When a substitutional yttrium impurity at the barium site (YBa) (10-fold site) in Ba₃SiO₅ [I4/mcm] (1 in 12) is calculated with optB88-vdW, the calculated max. energy gap near E_F is 3.692 eV and the calculated occupied-unoccupied gap is 0.000 eV. When Hg substituting for Zn in Mg2ZnO3 [P42/mmc] (1 in 8) is calculated with DFT-LDA, the calculated max. energy gap near E_F is 1.761 eV and the calculated occupied-unoccupied gap is 1.761 eV. We ran r2SCAN0 on a substitutional sodium impurity at the calcium site (NaCa) in CsCaHF₂ [P4/mmm] (1 in 6) and found that its calculated max. energy gap near E_F is 5.355 eV, its net spin magnetisation per cell is 1 μB and its largest single-site spin moment (m_max) is 0.406 μB. When a neutral vacant sulfur site (VS) (site 2 of 2) in ordered CdS₀.₇₅Se₀.₂₅ [P4̄m2] (32-atom cell) is calculated with GW (G0W0 from r2SCAN), the calculated max. energy gap near E_F is 2.122 eV and the calculated occupied-unoccupied gap is 2.122 eV. When a substitutional aluminum impurity at the magnesium site (AlMg) in MgPbSe₂ [R3m] (1 in 7) is calculated with r²SCAN, the calculated max. energy gap near E_F is 0.475 eV and the calculated occupied-unoccupied gap is 0.000 eV. When a substitutional sulfur impurity at the selenium site (SSe) (site 1 of 3) in Cd₅HgSe₃Te₃ [P3m1] (1 in 9) is calculated with TPSSh, the calculated max. energy gap near E_F is 0.587 eV and the calculated occupied-unoccupied gap is 0.587 eV. When a neutral vacant selenium site (VSe) (next to 3 Sb) in a sheet of InSbSSe₂ (35-atom cell) is calculated with r²SCAN, the calculated max. energy gap near E_F is 0.954 eV and the calculated occupied-unoccupied gap is 0.954 eV. We ran BEEF-vdW on a neutral vacant oxygen site (VO) in layered antiperovskite Li₇O₂Br₃ [I4/mmm] (24-atom cell) and found that its calculated max. energy gap near E_F is 2.813 eV and its calculated occupied-unoccupied gap is 1.668 eV. When a substitutional potassium impurity at the cesium site (KCs) in CsReF₈ [P4/nmm] (1 in 4) is calculated with HSE, the calculated max. energy gap near E_F is 3.813 eV and the calculated occupied-unoccupied gap is 3.813 eV. We ran r2SCAN+rVV10 on MgMnC2O6 [R-3] and found that its calculated max. energy gap near E_F is 3.462 eV and its calculated occupied-unoccupied gap is 3.462 eV. We ran HSE on InSb [P3m1] and found that its calculated max. energy gap near E_F is 0.387 eV and its calculated occupied-unoccupied gap is 0.387 eV. Experiment gives InSb (zincblende, F-43m) a band gap of 0.17 eV (300 K). When ordered Ba₀.₇₅Ca₀.₂₅Te [P2/c] is calculated with DD-r2SCANH, the calculated max. energy gap near E_F is 2.715 eV and the calculated occupied-unoccupied gap is 2.715 eV. When ZrGeO₄ [I4₁/amd] is calculated with GGA-PBEsol, the calculated max. energy gap near E_F is 4.269 eV and the calculated occupied-unoccupied gap is 4.269 eV. When Ir substituting for Zr in ZrO2 [P42/nmc] (1 in 16) is calculated with vdW-DF-C09 (remark: doubtful), the calculated max. energy gap near E_F is 1.701 eV. Experimentally, undoped ZrO2 (tetragonal, P42/nmc) has a band gap of 5.8 eV. When a substitutional zirconium impurity at the hafnium site (ZrHf) (next to 6 S) in a sheet of Hf₂SnS₅Se (1 in 6) is calculated with HSE, the calculated max. energy gap near E_F is 1.593 eV and the calculated occupied-unoccupied gap is 1.593 eV. We ran GGA-PBEsol on a neutral vacant arsenic site (VAs) in Ca₂MgPAs [Cmc2₁] (30-atom cell) and found that its calculated max. energy gap near E_F is 0.782 eV and its calculated occupied-unoccupied gap is 0.000 eV. We ran GGA-PBEsol on Sn substituting for B in Mg3BN3 [P4/mmm] (1 in 4) and found that its calculated max. energy gap near E_F is 0.398 eV and its calculated occupied-unoccupied gap is 0.000 eV. We ran HSE on CuSnAsS₄ [Imma] and found that its calculated max. energy gap near E_F is 0.701 eV and its calculated occupied-unoccupied gap is 0.701 eV. We ran LC-ωPBE on VNCl₄ [P1̄] and found that its calculated max. energy gap near E_F is 8.027 eV and its calculated occupied-unoccupied gap is 8.027 eV. We ran DFT-LDA on Sc₃GaAl₂N₆ [P3̄m1] and found that its calculated max. energy gap near E_F is 0.835 eV and its calculated occupied-unoccupied gap is 0.835 eV. We ran HSE on Sb substituting for Sn in Pb2SnSe2Te [P3m1] (1 in 4) and found that its calculated max. energy gap near E_F is 0.443 eV and its calculated occupied-unoccupied gap is 0.000 eV. When a neutral interstitial xenon atom (Xeᵢ) in WMo₃Se₆Te₂ [P6̄m2] (36-atom cell) is calculated with DD-RSH-CAM, the calculated max. energy gap near E_F is 0.613 eV and the calculated occupied-unoccupied gap is 0.613 eV. We ran revPBE0 on a substitutional radium impurity at the cesium site (RaCs) (site 2 of 2) in CsFeF₄ [P4/nmm] (1 in 4) (remark: not the ground state; doubtful: the cell's symmetry or starting geometry may have kept it from a lower structure) and found that its calculated max. energy gap near E_F is 2.796 eV and its calculated occupied-unoccupied gap is 0.000 eV. We ran GGA-PBEsol on Fr2Ni3S4 [Fmmm] and found that its calculated max. energy gap near E_F is 0.842 eV and its calculated occupied-unoccupied gap is 0.842 eV.